First-principles data

Calculations on In₃Ru (P4₂/mnm, tetragonal) with HSE06 hybrid DFT yield a theoretical band gap of 0.55 eV. Calculations on BIn₂Pt₂ (Immm, orthorhombic) with HSE06 hybrid DFT yield a theoretical band gap of 0.00 eV.